Computed values

r2SCAN+rVV10 gives the etch step (*O)3Si(NH2) + HF(g) + NH3(g) → (*O)2SiF(NH2) + *OH + NH3(g) (HF breaking the Si-O back bond, with NH3 as the proton's relay) on α-cristobalite SiO2(101) with 4.9 NH2 per nm² (1.63 nm² cell) (remark: this method missed its lab check on barriers; a better way to the gas may need less; the surface is metastable, as it has a lower form) an overall energy barrier (largest increase from any state to a subsequent one, including desorption) of 1.36 eV.